formula & system & theory & remark & lower limit of the base-10 logarithm of the rate of uptake on Si3N4 relative to that on SiO2 at 150 °C & lower limit of the base-10 logarithm of the rate of uptake on Si3N4 relative to that on SiO2 at 250 °C & lower limit of the base-10 logarithm of the rate of uptake on Si3N4 relative to that on SiO2 at 350 °C & upper limit of log10 of the uptake rate on Si3N4 over that on SiO2 at 150 °C & upper limit of log10 of the uptake rate on Si3N4 over that on SiO2 at 250 °C & upper limit of log10 of the uptake rate on Si3N4 over that on SiO2 at 350 °C \\
\hline
amorphous Si3N4 with 4.3 NH2 and 4.3 NH per nm² versus amorphous SiO2 with 4.1 OH per nm² & initial uptake of tricarbonyl(1,3-cyclohexadiene)ruthenium with no inhibitor, precursor at 10 Pa & transition-state theory on ωB97M-V//r2SCAN+rVV10 (no better than guessing on published processes) & r2SCAN+rVV10 missed its lab check on sticking probabilities; first steps on ideal surfaces, not a film's selectivity; one patch of a glass that a learned potential made; the limits are for a further step that takes 1 s or no time; the slab has a lower form; this approach missed its lab check on selectivity; uptake on SiO2 may be too low & -10.3 & -8.1 & -6.7 & -2.6 & -2.0 & -1.8 \\